Computed values

amorphous HfO₂ surface with F at an areal density of 6.7 atoms/nm², O atom (bonded to Mo, and to Hf of the surface; one of 2 alike) of intact adsorbed MoO2Cl2, adsorbate coverage of 0.84 per nm² | r²SCAN+rVV10 (remark: one small patch, and a learned potential made the glass; the surface is metastable, as it has a lower form; at best metastable, as a reacted form is lower) | d_O-Mo: 1.71 Å | bond length between adsorbate O and surface Hf: 2.28 Å | Δz above the uppermost heavy atom of the adsorbate-free surface: -0.6 Å